[vdW-DF-cx] MoAu₈ (#139): N(E) within ~0.2 eV of EF = 0.768 states/eV per atom, near-EF spin polarization = 6.05 %, largest atomic spin magnetic moment = 1.357 μ_B
[r²SCAN] PdAuSb₂ (#164): N(E) within ~0.2 eV of EF = 0.394 states/eV per atom, average vF = 7.973 10⁵ m/s
[rev-vdW-DF2] TiCr₅Ga₂ (#115): N(E) within ~0.2 eV of EF = 0.805 states/eV per atom
[WC] A15 V₃Al, +0.5% biaxial strain in the (001) plane: N(E) within ~0.2 eV of EF = 1.829 states/eV per atom
[r²SCAN] Mo₃Al₂ (#127): N(E) within ~0.2 eV of EF = 0.746 states/eV per atom
[GGA-PBEsol] Fe₄Co₂PdNi (#99), -1% uniaxial strain along [110]: N(E) within ~0.2 eV of EF = 0.935 states/eV per atom, near-EF spin polarization = -67.05 %, largest atomic spin magnetic moment = 2.816 μ_B
[PBEsol+SOC] SrFeHgGa2 (P4/mmm) (remark: not the ground state; doubtful): N(E) within ~0.2 eV of EF = 0.447 states/eV per atom
[PBEsol+SOC] WCu3 (P4/mmm): N(E) within ~0.2 eV of EF = 0.556 states/eV per atom
[r2SCAN+SOC] Nb3GaN (Cmcm), -1.6% biaxial strain in the (001) plane: N(E) within ~0.2 eV of EF = 0.473 states/eV per atom
[r²SCAN] Ir4Zn3Sn (I4/mmm): N(E) within ~0.2 eV of EF = 0.239 states/eV per atom
[HSE] PdLi8 (I4/mmm): N(E) within ~0.2 eV of EF = 0.311 states/eV per atom
[GGA-PBEsol] LaCoO₃ (#167), +0.5% biaxial strain in the (0001) plane: N(E) within ~0.2 eV of EF = 0.502 states/eV per atom, energy difference ΔE with respect to the unstrained lattice = 0.458 meV atom⁻¹, direction-averaged in-plane stress σip (positive for tension) = 1.684 GPa
[LAK] WNb₂S₄Se₂ (#156): N(E) within ~0.2 eV of EF = 0.667 states/eV per atom
[HISS] Co₃Zn₂B₂ (#65) (remark: doubtful: the cell isn't fully relaxed): N(E) within ~0.2 eV of EF = 0.141 states/eV per atom, near-EF spin polarization = 27.34 %, largest atomic spin magnetic moment = 1.878 μ_B
[r²SCAN] CaCu₄In₂Sn (#166): N(E) within ~0.2 eV of EF = 0.369 states/eV per atom
[r²SCAN] A15 Ti₃Ir (#223), +1.5% uniaxial strain along [110] (remark: doubtful: the cells may differ in a second way, such as a distortion that only some of them made, so their differences needn't come from the stated change): N(E) within ~0.2 eV of EF = 1.118 states/eV per atom
[GGA-PBEsol] ZrHf₂N (#129): N(E) within ~0.2 eV of EF = 0.705 states/eV per atom, Hill shear modulus = 82.61 GPa, polycrystalline Young's modulus (Hill) = 209.0 GPa, elastic constant C11 = 267.2 GPa, elastic constant C12 = 103.3 GPa, elastic constant C13 = 100.4 GPa
[LDA (VWN)] C11b MoGe₂, +1.6% uniaxial strain along [110], other dimensions held: N(E) within ~0.2 eV of EF = 0.248 states/eV per atom, average vF = 3.773 10⁵ m/s
[r²SCAN] MoRuCoAl (#47): N(E) within ~0.2 eV of EF = 0.379 states/eV per atom, average vF = 5.113 10⁵ m/s, near-EF spin polarization = 48.94 %, Hill shear modulus = 104.8 GPa, polycrystalline Young's modulus (Hill) = 272.8 GPa, largest atomic spin magnetic moment = 1.545 μ_B
[PBEsol+SOC] Fe₇Al₂ (#164), at 10 GPa: N(E) within ~0.2 eV of EF = 0.948 states/eV per atom, largest atomic spin magnetic moment = 2.177 μ_B, maximum absolute local orbital moment = 0.051 μ_B
[DFT-LDA] Pd₃Zn₂In (#123), -3.6% uniaxial strain along [100]: N(E) within ~0.2 eV of EF = 0.308 states/eV per atom
[rev-vdW-DF2] Zr₃Te₂ (#139), -1.5% biaxial strain in the (001) plane: N(E) within ~0.2 eV of EF = 0.618 states/eV per atom, energy difference ΔE with respect to the unstrained lattice = 6.895 meV atom⁻¹, direction-averaged in-plane stress σip (positive for tension) = -2.889 GPa
[TPSS] TiSe2 (R-3m): N(E) within ~0.2 eV of EF = 0.270 states/eV per atom, average vF = 3.733 10⁵ m/s
[r2SCAN+SOC] AgCrRh2 (P4/mmm) (remark: doubtful: a missing or small moment may come from starting with too little spin, or none): N(E) within ~0.2 eV of EF = 0.977 states/eV per atom
[r2SCAN-L] K2BaIrO5 (Immm): N(E) within ~0.2 eV of EF = 0.774 states/eV per atom
[rev-vdW-DF2] YHfNi₂ (#123), on the lattice of YHfIr2: N(E) within ~0.2 eV of EF = 0.781 states/eV per atom, average vF = 3.753 10⁵ m/s
[TPSS] bcc Fe, -1.6% uniaxial strain along [111]: N(E) within ~0.2 eV of EF = 0.860 states/eV per atom, average vF = 4.247 10⁵ m/s, near-EF spin polarization = 45.12 %, largest atomic spin magnetic moment = 2.274 μ_B; vs expt.: unstrained Fe (Im-3m): ordered moment = 2.2 μB (for Fe, polarized neutron diffraction)
[v2-sregTM] Ge₃S₄Te₂ (#156): N(E) within ~0.2 eV of EF = 0.482 states/eV per atom
[optB88-vdW] NiCo3Ge3Si (R3), -2.4% biaxial strain in the (10-10) plane: N(E) within ~0.2 eV of EF = 0.417 states/eV per atom
[r2SCAN-L] Hf₂VSe₄Te₂ (#12): N(E) within ~0.2 eV of EF = 0.715 states/eV per atom
[DFT-LDA] MgAu₂Ga (#225), +2.4% biaxial strain in the (001) plane: N(E) within ~0.2 eV of EF = 0.299 states/eV per atom
[GGA-PBEsol] VFe₆Ir (#123) (remark: doubtful): N(E) within ~0.2 eV of EF = 0.854 states/eV per atom, near-EF spin polarization = -15.14 %, largest atomic spin magnetic moment = 2.520 μ_B, magnetocrystalline anisotropy energy (positive for an easy axis) = 0.023 meV atom⁻¹, uniaxial magnetocrystalline anisotropy constant Ku (positive for easy axis) = 0.317 MJ/m³, orbital moment of the most magnetic element = 0.067 μ_B